Simulation summary

formula & system & method & remark & activation energy E$_a$ (reference: reactants adsorbed separately) [eV] \\
\hline
the reaction NH3* + F* → NH2* + HF* on Co(0001) & - & rev-vdW-DF2 & this method missed its lab check & 0.83 \\
the reaction W(CH3)Cl5* + H* → WCl5* + CH4* on W(110) & - & optB88-vdW//rev-vdW-DF2 & the same calculation in rev-vdW-DF2 missed its lab check; the path may rise further; the barrier may be far too high, as the path may not begin at the reactant's lowest pose; only an estimate, as no saddle converged & 0.24 \\
the reaction CHCH2OH* + O* → CCH2OH* + OH* on Ru(0001) & - & RPBE//rev-vdW-DF2 & - & 1.44 \\
elementary step Mo(CH$_3$)I$_3$* + H* → MoI$_3$* + CH$_4$* on Mo(110) & - & RPBE//rev-vdW-DF2 & the path may rise further; only an estimate, as no saddle converged & 0.77 \\
H$_2$(ads) + Cl(ads) → HCl(ads) + H(ads) on Ni/Si-terminated NiSi(111) & - & r2SCAN+rVV10//rev-vdW-DF2 & the same calculation in rev-vdW-DF2 missed its lab check & 1.20 \\
reaction of adsorbed SiF with adsorbed H to give adsorbed HF and adsorbed Si on the Si-terminated (10$\bar{1}$2) surface of NbSi$_2$ & - & r2SCAN+rVV10//rev-vdW-DF2 & the same calculation in rev-vdW-DF2 missed its lab check & 2.44 \\
the reaction ScCp2Cl* + AlH3* → ScCp2* + AlH3Cl* on Al/Sc-terminated Al3Sc(111) & - & optB88-vdW//rev-vdW-DF2 & the same calculation in rev-vdW-DF2 missed its lab check; a lower path, on which other bonds change too, may exist; only an estimate, as no saddle converged & 0.74 \\
the reaction cyclo[CCCH2CH2CHCHCH2CH]* + O* → cyclo[CCCH2CH2CCHCH2CH]* + OH* on Rh(211) & - & rev-vdW-DF2 & this method missed its lab check & 1.70 \\
Al(CH$_3$)$_2$* + TaF$_5$* → Al(CH$_3$)$_2$F* + TaF$_4$* step on the (110) surface of Al$_3$Ta with Al termination & - & r2SCAN+rVV10//rev-vdW-DF2 & the same calculation in rev-vdW-DF2 missed its lab check; the top lies below the separated reactants or products & -0.03 \\
reaction MoCp2* + H* → Mo(Cp)* + CpH* on Si-terminated tetragonal MoSi2(112) & - & optB88-vdW//rev-vdW-DF2 & the same calculation in rev-vdW-DF2 missed its lab check; the surface itself rearranges; the saddle is only one stage's, and another may be higher; DFT didn't follow the whole path & 1.28 \\
conversion of H$_2$O* + O* into 2 OH* on the Ni(111) slab & - & r2SCAN+rVV10//rev-vdW-DF2 & the same calculation in rev-vdW-DF2 missed its lab check; a lower minimum lies just before the saddle & 0.13 \\
the reaction Ni(tmeda)Cl* + AlH3Cl* → NiH(tmeda)Cl* + AlH2Cl* on Al/Ni-terminated NiAl(110) & tmeda: tetramethylethylenediamine & r2SCAN+rVV10//rev-vdW-DF2 & the same calculation in rev-vdW-DF2 missed its lab check; the path may rise further; only an estimate, as no saddle converged; further bonds break past the saddle & 2.41 \\
reaction of adsorbed SiF with adsorbed H to give adsorbed HF and adsorbed Si on the Si-terminated (10$\bar{1}$2) surface of TaSi$_2$ & - & rev-vdW-DF2 & this method missed its lab check & 2.12 \\
NH$_3$ + F → NH$_2$ + HF reaction with all species adsorbed on Co/Si-terminated CoSi(100) & - & r2SCAN+rVV10//rev-vdW-DF2 & the same calculation in rev-vdW-DF2 missed its lab check; the slab's lower magnetic state isn't used & 1.36 \\
Langmuir–Hinshelwood step H$_2$* + O* → OH* + H* on Si-terminated tetragonal WSi$_2$(112) & - & r2SCAN+rVV10//rev-vdW-DF2 & the same calculation in rev-vdW-DF2 missed its lab check; the surface itself rearranges & 0.71 \\
reaction Si2H6* + Cl* → SiH3SiH2* + HCl* on Sc/Si-terminated ScSi(010) (axes c < a < b) & - & r2SCAN+rVV10//rev-vdW-DF2 & the same calculation in rev-vdW-DF2 missed its lab check; the program warned about an electronic state; a reactant or product has no intact minimum & 2.95 \\
reaction Ir(CH2CHCHCH2)(Cp)* + O* → Ir(CH2CHCHCH2)* + cyclo[CH(O)CHCHCHCH]* on Ir(111) & - & RPBE//rev-vdW-DF2 & the path may rise further; only an estimate, as no saddle converged & 1.41 \\
surface reaction AlI$_2$* + CoCl$_2$* ⟶ AlClI$_2$* + CoCl* on the Al/Co-terminated CoAl(110) slab & - & rev-vdW-DF2 & this method missed its lab check; a bond is so stretched that an adsorbate may be little more than its pieces; close to its periodic image, so may depend on the cell's size; only an estimate, as no saddle converged; further bonds break past the saddle; the top lies below the separated reactants or products & -0.10 \\
the reaction Al(CH3CH(CH2)CH3)3* + TiCpCl3* → Al(CH3CH(CH2)CH3)3Cl* + TiCpCl2* on Al-terminated γ-TiAl(110) & - & rev-vdW-DF2 & this method missed its lab check; the program warned about an electronic state; a lower minimum lies just before the saddle; only an estimate, as no saddle converged & 0.31 \\
surface reaction Al(C$_2$H$_5$)$_2$* + IrCl(CO)$_3$* ⟶ Al(C$_2$H$_5$)$_2$Cl* + Ir(CO)$_3$* on the Al/Ir-terminated IrAl(110) slab & - & optB88-vdW//rev-vdW-DF2 & the same calculation in rev-vdW-DF2 missed its lab check; only an estimate, as no saddle converged; the top lies below the separated reactants or products & -0.08 \\
reaction TiBr4* + Si* → TiBr3* + SiBr* on Si-terminated C49-TiSi2(021) (axes a < c < b) & - & rev-vdW-DF2 & this method missed its lab check; the path may rise further; only an estimate, as no saddle converged & 0.16 \\
elementary step CCCHCHO* + O* → CCCHCO* + OH* on Cu(111) & - & optB88-vdW//rev-vdW-DF2 & the same calculation in rev-vdW-DF2 missed its lab check & 1.55 \\
reaction N2H4* + CH3O* → CH3OH* + NH2NH* on N-terminated ε-TaN(10-11) & - & rev-vdW-DF2 & this method missed its lab check & 1.12 \\